Computed values

Crystal & Space group & Case & Functional & Incompressibility [GPa] \\
\hline
Ba2SiN2Cl2 & C2/m & at 2 GPa & PET-OMat-S (machine-learned potential) & 40 \\